Computed values

Formula	Symmetry	Case	Method	Result
GeSSeSn	-	two-dimensional structure	GGA-PBEsol	VBM depth below vacuum 4.6 eV
HfZr	P$\bar{6}$m2	+3% biaxial strain in (0001), no Poisson relaxation	PET-MAD-S 1.6 (machine-learned potential)	softest optical mode frequency at q = 0 (negative if unstable) 95.68 cm^-1
Al$_4$Cu$_3$Pt	P4/mmm	-	GGA-PBE	density of electronic states g(E) within roughly 0.2 eV on either side of the Fermi level 0.259 states/eV per atom
CdMgS$_6$Zn$_4$	R3m	-	GGA-PBEsol	formation enthalpy -0.8 eV atom⁻¹